crystal, space group, system, functional, ε∞ (scissor-corrected to the HSE06 gap), static permittivity εs (HSE06-corrected band gap)
ordered W0.5Mo0.5Se2, Pm, carriers: electrons, "PBEsol, with the gap widened to HSE06's", 12.7, 13.1